First-principles data

* LaCm3(PO4)4 (Cm): r2SCAN meta-GGA conduction-band density-of-states effective mass 25 m_0, effective density of states in the conduction band at 300 K 3.1e+21 per cm³, energy offset of the next same-spin conduction band 0.00 eV, spin splitting between the conduction band edges 0.19 eV, m$_h$* 28 m_0, hole DOS effective mass 21 m_0
* Rb$_3$Sc$_3$PaS$_8$ (R$\bar{3}$m): r2SCAN+rVV10 conduction-band density-of-states effective mass 0.53 m_0, effective density of states in the conduction band at 300 K 9.7e+18 per cm³, energy offset of the next same-spin conduction band 0.10 eV, spin splitting between the conduction band edges 0.08 eV, m$_h$* 24 m_0, hole DOS effective mass 7.3 m_0
* Na2PaBr6 (P42/mnm): r2SCAN+rVV10 conduction-band density-of-states effective mass 21 m_0, effective density of states in the conduction band at 300 K 2.4e+21 per cm³, energy offset of the next same-spin conduction band 0.00 eV, spin splitting between the conduction band edges 0.37 eV, hole DOS effective mass 23 m_0, hole effective density of states (Nv) at 300 K 2.8e+21 per cm³
* Na$_2$CuAs (Cmcm): r2SCAN meta-GGA conduction-band density-of-states effective mass 0.49 m_0, effective density of states in the conduction band at 300 K 8.6e+18 per cm³, energy distance from the lowest conduction band to the next 0.01 eV, m$_h$* 0.68 m_0, hole DOS effective mass 0.96 m_0, hole effective density of states (Nv) at 300 K 2.4e+19 per cm³
* Na$_3$Zn$_2$NiF$_9$ (P$\bar{3}$m1): r2SCAN+U conduction-band density-of-states effective mass 0.51 m_0, effective density of states in the conduction band at 300 K 9e+18 per cm³, energy offset of the next same-spin conduction band 0.68 eV, m$_h$* 1.2 m_0, hole DOS effective mass 2.6 m_0, hole effective density of states (Nv) at 300 K 1.1e+20 per cm³
* K$_3$CePu$_2$S$_6$ (C2/m): r2SCAN+rVV10 conduction-band density-of-states effective mass 8.6 m_0, effective density of states in the conduction band at 300 K 6.3e+20 per cm³, energy offset of the next same-spin conduction band 0.01 eV, spin splitting between the conduction band edges 0.86 eV, hole DOS effective mass 16 m_0, hole effective density of states (Nv) at 300 K 1.7e+21 per cm³
* C14H18Cl2N2 (C2): r2SCAN+rVV10 conduction-band density-of-states effective mass 3.8 m_0, effective density of states in the conduction band at 300 K 1.8e+20 per cm³, energy distance from the lowest conduction band to the next 0.14 eV, m$_h$* 5.1 m_0, hole DOS effective mass 6.6 m_0, hole effective density of states (Nv) at 300 K 4.3e+20 per cm³
* NiH$_2$P$_2$O$_6$·6H$_2$O (P2$_1$/c): r2SCAN+U+rVV10 conduction-band density-of-states effective mass 17 m_0, effective density of states in the conduction band at 300 K 1.8e+21 per cm³, energy offset of the next same-spin conduction band 0.00 eV, spin splitting between the conduction band edges 0.54 eV, m$_h$* 23 m_0, hole DOS effective mass 12 m_0